1. NiAl (Pm-3m, cubic), freestanding 1.07 nm thick membrane with (111) surface orientation, made, conduction along [1-21] at 300 K, ordered array of 7.1 chlorine adatoms per nm² on the upper face of 13 atomic layers ending in aluminum on both sides: PBEsol on rescaled r²SCAN geometries (remark: not checked against measurements) ballistic conductance per width G/W at -0.2 eV relative to the Fermi level 11.1 G₀/nm, ballistic conductance per width G/W at -0.1 eV relative to the Fermi level 9.42 G₀/nm, ballistic conductance per width G/W at +0.1 eV relative to the Fermi level 10.2 G₀/nm, ballistic conductance per width G/W at +0.2 eV relative to the Fermi level 9.69 G₀/nm